[vdW-DF2] LiMgZn₃Al [R3m, no. 160]: energy of mixing from Mg2Zn3Al and Li2Zn3Al in the R-3m structure = -11.17 meV/atom